Simulation summary

Compound & Space group & System & Method & Remark & Result \\
\hline
FeCu$_2$ & P2$_1$/m, #11 & - & MGGAC & not the ground state & net magnetic moment μ 0.0 Bohr magnetons per atom \\
InGa2S4 & Pm & - & LDA & - & calculated VBM–CBM gap 0.0 eV \\
PbCd$_2$SSe$_2$ & Cm, #8 & - & HSE06 & doubtful & CBM effective mass 0.69 m_e \\
La$_2$NiAl$_4$Ge$_2$ & I4/mmm, #139 & ε$_{biax}$ = -1.2% in the (100) plane & PBEsol & - & mean atomic volume 19 Å³/atom \\